Computed values

* gaseous SeH(NHtBu), name: (tert-butylamido)hydridoselenium: binary-encounter-Bethe (BEB) theory on Hartree-Fock orbitals with an ωB97M-V threshold (remark: not checked against measurements) total ionization cross section at an incident electron energy of 70 eV 17.0 Å², total ionization cross section at an incident electron energy of 100 eV 16.5 Å², total ionization cross section at an incident electron energy of 200 eV 12.9 Å², total ionization cross section at an incident electron energy of 500 eV 7.48 Å², total ionization cross section at an incident electron energy of 1000 eV 4.51 Å²
* HfZrO4 (Pc), Sr on Hf's site next to Ti on Hf's site, polar orthorhombic phase, Hf and Zr in alternate (001) planes, charge -1, spin 1/2, about C1 symmetry, nucleus: Hf with 7 O at 2.03 to 2.27 Å, 2.08 Å from the atom with the most spin: HSE (remark: this charge is never the stable one; the isotropic part lacks core polarization) isotropic hyperfine coupling constant of ¹⁷⁷Hf -25.5 MHz, dipolar ¹⁷⁷Hf hyperfine coupling constant T (A∥ = a_iso + 2T) 0.71 MHz
* first intermediate formed when aqueous H3PO4 cleaves the Si-N bond of the silicon nitride model cluster SiF3-N(SiH3)2, 6 further explicit waters, etchant at 1 mol/L, associative path; at this point: adduct: ωB97M-V/SMD//B3LYP-D4 Wiberg bond index of the Si–N bond to the leaving group 0.74, IAO-derived charge of the silicon center 1.95 e, q_IAO(leaving N) -1.33 e, new-bond Si–O Wiberg index 0.61
* Hf0.5Zr0.5O2:Be (Pca2₁, 3.12% cation-site substitution, 1.56% of O sites vacant for charge balance), film orientation (111), biaxial strain 0%, one Zr16Hf15BeO63 SQS, switching path: uniform, via Pbcm, oxygen through the cation planes: DFT-LDA (remark: not checked against measurements) transition-state energy for polarization switching, relative to the initial polar state 145.8 meV per formula unit, energy of the switched state referenced to the as-built state, dopants staying on the same sites 0.7 meV per formula unit, ferroelectric polarization Ps along c, half of the total reversal 2P_s 70.9 μC/cm²
* one Cs atom on free-standing monolayer GaSe with one Se vacancy in the upper face, where it lands from above: r²SCAN+rVV10 (remark: this method missed its lab check) out-of-plane position relative to the sheet center plane 4.62 Å
* amorphous In-Ga-Zn-O (In:Ga:Zn = 2:1:1), O atom (bonded to 2 In and 1 Ga at 1.90 to 2.07 Å), quenched sample no. 8, free of defects: LAK on r²SCAN geometries (remark: such values missed their lab check; a learned potential made the glass) ¹⁷O quadrupolar coupling constant C_Q 4.23 MHz
* lithium- and tantalum-codoped wurtzite GaN, with 4.17% and 4.17% of cation sites occupied, respectively, fully relaxed Ga44Li2Ta2N48 supercell, one special quasi-random structure: r²SCAN+rVV10 (remark: not checked against measurements) squared thickness-mode coupling factor k_t² 2.1 %
* (01-12) InF3, reaction In(N2H4)* + 3 F* → In vacancy + InF3(N2H4)(g) at a top In atom (originally bonded to 6 F), 1.17 nm² slab cell: r²SCAN+rVV10 (remark: not checked against measurements) etch product desorption energy 4.98 eV
* SiHCl3* → SiHCl2* + Cl* on Co/Si-terminated CoSi(100) with 1.9 (EtCp) per nm² already adsorbed, slab cell with a surface area of 1.56 nm²: harmonic transition-state theory on optB88-vdW//rev-vdW-DF2 (remark: the same calculation in rev-vdW-DF2 missed its lab check on clean surfaces' barriers; any barrier to entering the layer is left out; DFT didn't follow the whole path) decadic logarithm of the reactive sticking coefficient at 300 °C in the absence of blocking by the layer -0.3
* a 6-atom Au cluster on bare InP(110), lowest flat-lying form: r²SCAN+rVV10 (remark: the flat form isn't level) smallest Au-Au separation within the cluster 2.59 Å, shortest bond length to surface P 2.26 Å, sum of the Bader charges of the cluster atoms -1.20 e, Hirshfeld-partitioned net spin moment on the supported cluster 0.0 μ_B, binding energy of the cluster to the surface, relative to the free cluster in the same frozen geometry (positive if bound) 9.23 eV
* bromellite (beryllium oxide), lithium replacing beryllium, net spin moment: 2 μB for charge +1, 1 μB for charge 0: HISS (remark: such values missed their lab check) ħω_eff, charge state q = +1, along the +1/0 configuration coordinate 87 meV, Franck–Condon relaxation energy in charge state 0 after a vertical transition from charge state +1 1.58 eV, Huang–Rhys factor in charge state 0, starting from the geometry of charge state +1 15, ħω_eff, charge state q = 0, along the +1/0 configuration coordinate 99 meV, luminescence band width at 0 K for capture of an electron by the defect with charge +1 0.89 eV
* InAlP2:Se (space group P-4m2) with Se substituting 3.12% of P, [Se_P] = 6.8×10²⁰ cm⁻³, periodically doped ordered alloy, neutral impurities, r2SCAN cell parameters from before doping, excluding SOC: HSE06 on r²SCAN geometries (remark: this method missed its lab check) theoretical ΔEg (undoped host, same electron density, jellium background) -0.042 eV
* bare Ta(110), C atom (in C2H5Zn; bonded to 2 H, C and Zn) of reacted ZnEt2 (split into C2H5Zn (on Ta) and C2H5 (on Ta)), coverage 0.81 per nm²: RPBE ΔSCF on r²SCAN+rVV10 geometries (remark: not checked against measurements; other products may be lower; a charge-transfer final state, so the main line may lie higher) core-level C 1s binding-energy shift (relative to C bonded to 2 H, C and Zn in gaseous ZnEt2, after adding the adsorbate-free surface's work function) -1.56 eV
* amorphous In-Ga-Zn-O (In:Ga:Zn = 1:3:6), In atom (bonded to 5 O at 2.06 to 2.18 Å), quenched sample no. 8, free of defects: r²SCAN with semicore states (remark: such values missed their lab check, which had only other elements; a learned potential made the glass) QCC C_Q for In-115 340 MHz
* initially clean Ge(100)-p(2×2) (asymmetric dimers) with 0.8 HCl/nm² added, recoil ejection of H from the surface, H atom 0.52 Å below the topmost atom, with 1 H-Ge bond to the surface, recoil along the outward surface normal, 1.28 nm² cell, 0 K: r²SCAN (remark: this method missed its lab check on differences between elements' cohesive energies) energy to remove a neutral H atom to infinity without relaxation 3.14 eV
* (111) face of bare aluminum, ordered monolayer of the carboxylic acid C7H6O2 (R-COOH → RCOO* + ½ H2, R = phenyl), 4.84 molecules/nm², 2 per cell: rev-vdW-DF2 (remark: this kind of calculation missed its lab check; such tilts were far too large) mean θ_tilt (tail axis to surface normal) 1 degrees
* clean Si(001)-2×1, band of the symmetric Si-C stretch of CH bonded to three Si (mixed with the Si-P stretch of PH2 bonded to Si; one mode per cell) at the reacting site after the step PH3(g) → PH2* + H* (at the two atoms of one dimer (bare Si and bare C)), 2.4 nm² cell: rev-vdW-DF2 (remark: not checked against measurements; the product may have lower forms; less sure, as it couples to atoms that were held) out-of-plane IR intensity per cell 4.6 km/mol
* tetragonal P42/nmc HfO2 with La and V substituting 3.12% and 3.12% of the cations, respectively, fully relaxed Hf30LaVO64 supercell, one special quasi-random structure: GGA-PBEsol (remark: the same calculation in r2SCAN+rVV10 missed its lab check; the tetragonal cell is distorted, and is tetragonal only on average; linear only in small fields) mean static relative permittivity at constant strain 36.0, lowest principal static dielectric constant at constant strain 20.5, intermediate principal static dielectric constant (strain-clamped) 35.6, highest principal component of the static clamped-strain permittivity 51.8
* amorphous Ga-Zn-O with Ga:Zn = 2:1, O atom (bonded to 3 Ga; 2.72 Å from the defect) at interstitial H (charge -1; as H on metal; nearest metals Ga at 1.6 Å, Zn at 1.8 Å, Zn at 3.0 Å, Ga at 3.4 Å and Ga at 3.4 Å): HSE06 on r²SCAN geometries (remark: such values missed their lab check; a learned potential made the glass; usually not the lowest form at this charge) ¹⁷O quadrupolar coupling constant C_Q 5.98 MHz
* Mo (Im-3m), B-H pair (interstitial B and interstitial H), 108-site supercell, 2.41 Å apart, sharing 2 host neighbours, B beside 6 Mo, H beside 4 Mo: RPBE on rescaled r²SCAN geometries (remark: not checked against measurements) binding energy Eb (positive values indicate an attractive interaction) 0.050 eV
* (0001) LaF3, ligand transfer F* + AlCl2(CH3) → Cl* + AlFCl(CH3), which hands Cl to a top La atom (originally bonded to 9 F), 1.33 nm² slab cell: r²SCAN+rVV10 (remark: other bonds change too) TS Bader partial charge on the reacting La atom 2.37 e, TS Bader partial charge on the reacting F atom -0.88 e, TS Bader partial charge on the reacting Al atom 2.48 e, TS Bader partial charge on the reacting Cl atom -0.78 e
* MgZn7Se8 (F-43m), titanium replacing zinc, ordered alloy, Wyckoff position 4b, coordinated by 4 Se at an average distance of 2.47 Å: DD-RSH-CAM (remark: this method missed its lab check on levels) emission linewidth at 300 K for hole capture by the 0 charge state 0.33 eV
* reactant complex of the gas-phase ligand exchange MoHCp(CO)3 + AlCl3 → MoHCl(CO)3 + AlCpCl2, singlet spin state: r²SCAN-D4//ωB97X-D3(BJ) (remark: not checked against measurements) relative enthalpy ΔH at 298 K (isolated reactants taken as zero) -62.2 kJ mol⁻¹
* amorphous Si2N2O terminated with 1.7 NH2, 3.4 OH and 3.4 NH per nm², C atom (bonded to 3 H and Al; one of 2 alike) of intact adsorbed AlMe2Cl, surface coverage 0.85 nm⁻²: r²SCAN ΔSCF on r²SCAN+rVV10 geometries (remark: not checked against measurements; one small patch, and a learned potential made the glass; the surface is metastable, as it has a lower form) C 1s core-level shift with respect to C bound to 3 H and Al in gaseous dimethylaluminum chloride -1.96 eV, C 1s initial-state shift with respect to C bound to 3 H and Al in the gas-phase AlMe2Cl molecule -0.99 eV, final-state (screening) contribution to the C 1s core-level shift relative to C bonded to 3 H and Al in gaseous AlMe2Cl -0.97 eV
* titanium aluminide (TiAl) (P4/mmm), suspended (111)-oriented film, 1.85 nm in thickness,, 8-atomic-layer film, indexed in the four-atom cell setting: RPBE on rescaled r²SCAN geometries (remark: not checked against measurements) excess energy with respect to bulk at 0 K 0.171 eV atom⁻¹, surface excess energy based on nominal area at 0 K 1.54 J m⁻²
* three-coordinated Si defect (2 × N, 1 × O neighbors) near the interface of Si(001) with Si2N2O, 3.4 Å into the amorphous Si2N2O from interface 2, total charge 0, reaction: Si• + HF → Si-F + H: r²SCAN (remark: one path at one site in one model; the released atom ends up bonded, not free; an end point may not be fully relaxed; the climb out of an intermediate well exceeds this barrier; more than one step, with one saddle converged; the reactants have a lower arrangement; not checked against measurements) Ea (forward) 0.93 eV
* wurtzite aluminum nitride, tungsten replacing aluminum, net spin moment: 4 μB for charge -1, 5 μB for charge -2: DD-r²SCAN (remark: such values missed their lab check) Franck-Condon photoionization energy for electron release from charge -2 2.05 eV, vertical emission energy for radiative hole capture at charge state -2 4.59 eV
* cubic Sc2O3 (Ia-3), Br on O's site: DD-RSH-CAM d_min(Br–O), q = +5 1.70 Å, displacement of Br from the lattice site in charge state +5 1.86 Å, d_min(Br–O), q = +4 1.76 Å, displacement of Br from the lattice site in charge state +4 1.73 Å, d_min(Br–O), q = +2 2.31 Å, displacement of Br from the lattice site in charge state +2 0.58 Å
* 4H-silicon carbide (P63mc), pair made of phosphorus replacing carbon and magnesium replacing silicon, 4H polytype, charge +1, spin 1, on the quasi-cubic site of C and the quasi-cubic site of Si, about Cs symmetry, nucleus: C with 4 Si at 1.87 to 1.90 Å, 2.85 Å from the atom with the most spin, mean of 2 alike: r²SCAN on HSE06 geometries net spin within the atom's Voronoi cell 0.054 electrons
* beta-gallium oxide (C2/m), pair made of zinc replacing gallium and sulfur replacing oxygen, +3 charge state, on the gallium site coordinated by 6 O at 1.94 to 2.08 Å and the oxygen site coordinated by 4 Ga at 1.87 to 2.07 Å: r²SCAN (remark: such values missed their lab check) initial-state ΔBE(O 1s) vs. defect-free crystal (single atom at r = 2.0 Å from defect center) 2.89 eV, initial-state ΔBE(O 1s) vs. defect-free crystal (single atom at r = 2.1 Å from defect center) 2.87 eV, initial-state EB(defective) − EB(pristine) for O 1s, averaged over 2 atoms 2.3 Å from the defect center 1.29 eV, initial-state ΔBE(O 1s) vs. defect-free crystal (single atom at r = 2.7 Å from defect center) 0.78 eV, initial-state ΔBE(O 1s) vs. defect-free crystal (single atom at r = 3.0 Å from defect center) 1.56 eV, initial-state ΔBE(O 1s) vs. defect-free crystal (single atom at r = 3.6 Å from defect center) 1.47 eV
* amorphous Ga-Zn-O with Ga:Zn = 1:1, O atom (bonded to 2 Ga and 2 Zn; 3.89 Å from the defect) at interstitial H (charge -1; as a hydroxyl; nearest metals Zn at 2.4 Å, Zn at 2.5 Å, Ga at 2.6 Å, Ga at 2.7 Å and Zn at 2.7 Å): r²SCAN (remark: such values missed their lab check; a learned potential made the glass; metals trap two of the electrons; includes a lasting rearrangement of the glass) ¹⁷O quadrupolar coupling constant C_Q 2.41 MHz, electric field gradient asymmetry parameter 0.64
* short-circuited TiN(111)/ZnO(0001)/TiN(111) capacitor with a wurtzite film and Ti-terminated electrodes, film with 8 cation planes, rocksalt TiN coherently strained to it, no domain walls: PBEsol with a finer k-mesh on r²SCAN+rVV10 geometries (remark: the same calculation in r2SCAN+rVV10 missed its lab check; an interface reacted; sensitive to the k-mesh; carriers spilled into the film in r2SCAN+rVV10, so barriers and fields reflect a pinned band edge, not the interface; includes any change in the interface's bonding) switching-induced shift of the electron injection barrier (P away from minus toward the electrode) -0.56 eV